First-principles data

According to r2SCANh, tetragonal Zn$_2$GeTe$_4$ in I$\bar{4}$ has a net moment of 0.00 μB/atom.